[r2SCAN+U] ZnNiAlO4 (space group C2/c), at 600 K: intragranular κ_lat along the a axis (grain size 100 nm) = 8.0 W/mK, lattice thermal conductivity along the b axis within a single 100 nm grain = 7.3 W/mK, grain-interior phonon thermal conductivity parallel to c at 100 nm grain size = 7.7 W/mK